Formula & Space group & Method & Crystallographic density D$_x$ [g/cm³] & Average nearest-neighbor distance [Å] & Unit-cell edge length a [Å] & Unit-cell parameter c [Å] & Mean bond length between the Ti site and its 8 nearest neighbours [Å] \\
\hline
Nb$_2$TiMo & P4/mmm, no. 123 & DFT-r2SCAN & 7.998 & 2.787 & 3.213 & 6.627 & 2.865 \\